Simulation summary

Y4ZnSb (space group F-43m)
functional: r2SCAN meta-GGA
net magnetization: 0.21 μB/atom

orthorhombic CsLuMnS3 (space group Cmcm, No. 63)
functional: r2SCAN+rVV10
occupation n_5p per Cs atom: 6.0
cesium 5p band centre (filled states only, valence band top at zero): -8.04 eV
occupation n_5d per Lu atom: 2.0
occupation n_4f per Lu atom: 14
lutetium 4f band centre (filled states only, valence band top at zero): -4.11 eV
occupation n_3d per Mn atom: 5.4